- fluorite-type CoSi2 in No. 225, -1% biaxial strain in the (111) plane: PBEsol resistivity from phonons at 300 K (in the basal plane) 8.828 μΩ cm, resistivity from phonons at 300 K (along c) 8.962 μΩ cm, electron-phonon coupling constant λ 0.377, electrons' mean free path at 300 K 11.03 nm [experiment: unstrained CoSi2 (Fm-3m): resistivity = 15 μΩ cm (single crystal, 298 K, high residual resistivity from defects); unstrained CoSi2 (fluorite, Fm-3m): resistivity = 15 μΩ cm (298 K, approximate)]
- In1 Sc2 Te2 Y1 in No. 99: PET-OMat-S (machine-learned potential) (remark: without LO-TO splitting) top optical phonon 246 cm⁻¹